{"formula": "FeF6³⁻ ion in water solution", "case": "sextet state, octahedral geometry", "xc": "ωB97M-V/SMD//B3LYP-D4 with no outer waters", "Wiberg index W_Fe–F": 0.28}
{"formula": "[FeF(OH)(H2O)4] in water", "case": "octahedral, S = 2", "xc": "ωB97M-V/SMD//B3LYP-D4 with no outer waters", "Wiberg index W_Fe–F": 0.26, "Wiberg index for the iron–hydroxide bond": 0.33, "smallest WBI between Fe and a coordinated water molecule": 0.11, "largest Fe–water Wiberg bond order": 0.12}